Simulation summary

compound  space group  method  remark  result
tetragonal HfZrO4 (HZO)  P4/nmm  DFT (PBEsol)  -  electron band mass 0.85 m₀
rhombohedral Sn6AuAg2Ni3Pd3  R3  DFT-LDA  doubtful: it includes the strain energy of another functional's geometry  ΔHf -0.32 eV atom⁻¹